Simulation summary

Experiment gives GeTe (R3m) at ambient pressure an optical gap of 0.8 eV (crystalline, approximate absorption edge, probably Burstein-shifted above the true gap).
Q: What does B3LYP give for α-GeTe in R3m (at 4.5 GPa) (remark: doubtful: the step to a band edge, which was taken from another method's bands, may not hold here)?
A: The calculated band-gap energy is 0.74 eV.

Experiment gives ZnSe0.5Te0.5 (alloy, F-43m) a band gap of 2.3 eV.
Task: estimate the WC result for Zn2SeTe in P-4m2.
Answer: calculated band-gap energy 0.87 eV

Task: estimate the PBE0@PBE result for rhombohedral AlBN2 in R3m (+1% [0001] uniaxial strain).
Answer: calculated band-gap energy 5.04 eV

Q: What does LDA give for tetragonal sodium zinc antimonide in P4/nmm (under biaxial strain of -2% in the (001) plane)?
A: The calculated band-gap energy is 0.00 eV.